First-principles data

Formula, Space group, System, Theory, Remark, Result
polar orthorhombic hafnium oxide, No. 29, "oxygen vacancy defect complexed with yttrium on the hafnium site, defect charge 0, S = 1/2, O position (3 × Hf, d_avg = 2.10 Å), ~C1 point symmetry", PBEsol on HSE06 geometries, the electron may be partly the host's own, spin population summed over all Hf atoms 0.44 electrons; spin population summed over all O atoms 0.36 electrons; spin population summed over all Y atoms 0.20 electrons
hafnium silicate (HfSiO4), No. 141, "titanium on the hafnium site complexed with phosphorus on the silicon site, q = -1, S = 1, approx. Cs point group", DFT-HSE06, -, spin population summed over all Hf atoms 0.02 electrons; spin population summed over all O atoms 0.21 electrons; spin population summed over all P atoms 0.00 electrons; spin population summed over all Si atoms 0.01 electrons; spin population summed over all Ti atoms 1.74 electrons